Calculated properties

Be2SnPbPAs3 in P1 by r2SCAN → formation energy referenced to the C2 phases of Be₂Sn₂PAs₃ and Be₂Pb₂PAs₃ 1.474 meV/atom